Calculated properties

[PBEsol] Mg2OsH6 [Fm-3m]: formation enthalpy = -0.4 eV atom⁻¹
[revTPSS] tetragonal BiOCl [P4/nmm] (remark: doubtful: it includes the strain energy of another functional's geometry): formation enthalpy = -1.4 eV atom⁻¹; vs experimental value: formation enthalpy -366.9 kJ/mol (tetragonal, 298 K)
[PBE+D3(BJ)] periclase (MgO): formation enthalpy = -2.9 eV atom⁻¹; vs experimental value: formation enthalpy -601.6 kJ/mol
[LDA] theta-Al2O3 (remark: doubtful: it includes the strain energy of another functional's geometry): formation enthalpy = -3.4 eV atom⁻¹; vs experimental value: Al2O3 (α, R-3c): formation enthalpy -1669.8 kJ/mol (298 K)
[WC] 3R-TaS2 [R3m] (remark: doubtful: it includes the strain energy of another functional's geometry): formation enthalpy = -1.2 eV atom⁻¹; vs experimental value: TaS2 (phase not stated): formation enthalpy -354 kJ/mol (298.15 K)
[PBE] Hf3W3C5 [Cm] (remark: doubtful: it includes the strain energy of another functional's geometry): formation enthalpy = -0.5 eV atom⁻¹
[LDA] Co3Ni2Si10 [C2/m] (remark: doubtful: it includes the strain energy of another functional's geometry): formation enthalpy = -0.5 eV atom⁻¹
[PBE] low cristobalite (SiO2): formation enthalpy = -2.7 eV atom⁻¹; vs experimental value: formation enthalpy -909.5 kJ/mol (α-cristobalite, 298 K)
[PBE] Hg2SeTe [P3m1]: formation enthalpy = -0.2 eV atom⁻¹
[r2SCAN+D3(BJ)] MoW2VS8 [Pmm2]: formation enthalpy = -1.0 eV atom⁻¹
[PBE] AgCoAlO3 [Imm2] (remark: not the ground state): formation enthalpy = -1.3 eV atom⁻¹
[rVV10] TiGaCl6 [R3], sheet, 1 layer: formation enthalpy = -1.5 eV atom⁻¹